Calculated properties

| compound | case | theory | remark | max. Al-Cl bond length (adsorbate) [angstrom] |
|---|---|---|---|---|
| AlCl3 adsorbed on Al-terminated γ-TiAl(110) precovered with 6.6 I per nm² | 1.37 nm² cell | rev-vdW-DF2 | the surface itself rearranges; may include a further rebuilding of the surface | 2.13 |